DFT results

When NiTiO3 in R32 (-3% biaxial strain in the (0001) plane) is calculated with PBEsol+DMFT (remark: not the ground state), the largest lasting moment of a d shell in the paramagnet is 1.830 μB and the largest instantaneous moment of a d shell is 1.883 μB.
When L12 GaFe3 (+1.5% uniaxial strain along [111]) is calculated with PBEsol+DMFT, the largest lasting moment of a d shell in the paramagnet is 1.679 μB and the largest instantaneous moment of a d shell is 2.272 μB.
When TiTa2HfO8 in P2/m, #10 (at 7.5 GPa) is calculated with PBEsol+DMFT, the largest lasting moment of a d shell in the paramagnet is 0.837 μB, the largest instantaneous moment of a d shell is 1.341 μB and the mass enhancement of the quasiparticles is 2.428.
When NiSrGe2 in Cmcm, #63 is calculated with PBEsol+DMFT, the largest lasting moment of a d shell in the paramagnet is 0.063 μB, the largest instantaneous moment of a d shell is 0.975 μB and the mass enhancement of the quasiparticles is 1.126.
We ran PBEsol+DMFT on Cu5Co3 in P4/mmm, #123 and found that its largest lasting moment of a d shell in the paramagnet is 1.132 μB, its largest instantaneous moment of a d shell is 1.667 μB and its mass enhancement of the quasiparticles is 3.316.
When CoTa2 in I4/mcm, #140 (-3% uniaxial strain along [110]) is calculated with PBEsol+DMFT, the largest lasting moment of a d shell in the paramagnet is 0.061 μB, the largest instantaneous moment of a d shell is 1.433 μB and the mass enhancement of the quasiparticles is 1.075.
When ilmenite-type zinc metatitanate in R-3, #148 is calculated with PBEsol+DMFT, the largest lasting moment of a d shell in the paramagnet is 0.000 μB and the largest instantaneous moment of a d shell is 1.172 μB.
When FeCaSi2 in Cmcm, #63 (at 2.5 GPa) is calculated with PBEsol+DMFT, the largest lasting moment of a d shell in the paramagnet is 0.492 μB, the largest instantaneous moment of a d shell is 1.700 μB and the mass enhancement of the quasiparticles is 1.477.
We ran PBEsol+DMFT on Ni7Fe2 in P-62m, #189 (+1.2% biaxial strain in the (10-10) plane) and found that its largest lasting moment of a d shell in the paramagnet is 2.457 μB and its largest instantaneous moment of a d shell is 2.714 μB.
We ran PBEsol+DMFT on Co2Mn2Y in I4/mmm, #139 (+1% biaxial strain in the (110) plane, other dimensions held) and found that its largest lasting moment of a d shell in the paramagnet is 3.323 μB and its largest instantaneous moment of a d shell is 3.536 μB.
When Ti2PdTe4 in C2/m, #12 is calculated with PBEsol+DMFT, the largest lasting moment of a d shell in the paramagnet is 0.269 μB, the largest instantaneous moment of a d shell is 1.630 μB and the mass enhancement of the quasiparticles is 1.231.
When TaCo2 in Cmcm is calculated with PBEsol+DMFT, the largest lasting moment of a d shell in the paramagnet is 0.253 μB, the largest instantaneous moment of a d shell is 1.462 μB and the mass enhancement of the quasiparticles is 1.419.
We ran PBEsol+DMFT on Co5Mn4 in I4/mmm, #139 (+1.2% uniaxial strain along [100]) and found that its largest lasting moment of a d shell in the paramagnet is 3.433 μB and its largest instantaneous moment of a d shell is 3.618 μB.
We ran PBEsol+DMFT on L12 Fe3Ge (+2% uniaxial strain along [001]) and found that its largest lasting moment of a d shell in the paramagnet is 1.597 μB, its largest instantaneous moment of a d shell is 2.217 μB and its mass enhancement of the quasiparticles is 3.975.
We ran PBEsol+DMFT on Ir2MnTa in Pmmm, #47 (at 6 GPa) (remark: not the ground state) and found that its largest lasting moment of a d shell in the paramagnet is 1.899 μB and its largest instantaneous moment of a d shell is 2.606 μB.
We ran PBEsol+DMFT on YZr2Co2 in I4/mmm and found that its largest lasting moment of a d shell in the paramagnet is 0.063 μB, its largest instantaneous moment of a d shell is 1.447 μB and its mass enhancement of the quasiparticles is 1.129.